Calculated properties

Q: What does r2SCANh give for the lithium indium sulfide Li₅InS₄ in P2₁/m?
A: The formation enthalpy is -1.3 eV/atom.

Task: estimate the r2SCAN+U result for Ca₂NiO₆H₆ in P2₁/c.
Answer: formation enthalpy -1.8 eV/atom

Q: What does r2SCAN give for intermetallic ThAl in Cmcm?
A: The formation enthalpy is -0.4 eV/atom.

Q: What does r2SCAN give for AuAs2 in C2/c?
A: The formation enthalpy is 0.0 eV/atom.

Q: What does r2SCAN+U give for the copper magnesium cadmium oxide CuMg₁₄CdO₁₆ in Pmmm?
A: The formation enthalpy is -2.8 eV/atom.

Task: estimate the r2SCAN+rVV10 result for cubic Laves phase Al₂La in Fd3̄m.
Answer: formation enthalpy -0.5 eV/atom
When Al2La (Fd-3m) is measured, the formation enthalpy is -150.7 kJ/mol.

Task: estimate the r2SCAN result for the barium palladium antimonide Ba₃Pd₄Sb₄ in C2/m.
Answer: formation enthalpy -1.0 eV/atom

Task: estimate the r2SCAN result for the magnesium zinc antimonide MgZn₂Sb₂ in P3̄m1.
Answer: formation enthalpy -0.2 eV/atom

Q: What does r2SCANh give for the lanthanum gallium oxide La₃Ga₅O₁₂ in Ia3̄d?
A: The formation enthalpy is -2.8 eV/atom.

Q: What does r2SCANh give for the yttrium scandium oxide YSc₃O₆ in Ia3̄?
A: The formation enthalpy is -3.9 eV/atom.

Task: estimate the r2SCAN result for Ba4Ti3O10 in Fmm2.
Answer: formation enthalpy -3.4 eV/atom

Task: estimate the r2SCAN+rVV10 result for the rubidium lithium zinc telluride RbLiZnTe₂ in I4̄m2.
Answer: formation enthalpy -1.0 eV/atom

Task: estimate the r2SCAN result for intermetallic ZrMnPt₆ in Fm3̄m.
Answer: formation enthalpy -0.8 eV/atom

Q: What does r2SCAN0 give for α′H-Ca₂SiO₄?
A: The formation enthalpy is -3.3 eV/atom.
Experimentally, it has a formation enthalpy of -2318 kJ/mol (γ Ca-olivine, 298 K).

Q: What does HSE06 give for intermetallic SrCaPb in Pnma?
A: The formation enthalpy is -0.7 eV/atom.

Task: estimate the r2SCAN+rVV10 result for the barium magnesium antimonide Ba₂Mg₂Sb₃ in C2/m.
Answer: formation enthalpy -1.0 eV/atom